[r2SCAN on r2SCAN+rVV10 geometries] (0001) surface of α-quartz (SiO2) with 9.7 geminal silanol groups per nm², N atom (in NH; bonded to H, and to O and Si of the surface) of reacted NH (turned into H2NO (with OH from the slab, on Si)), surface concentration Γ = 0.70 nm⁻² (remark: other products may be lower): net Bader charge of the nitrogen atom in the ground state = -1.03 e, q_Bader(N) with the core hole (hole charge included) = -0.90 e, core-hole-induced increase in the adsorbate's Bader electron count (overestimates CT) = 0.59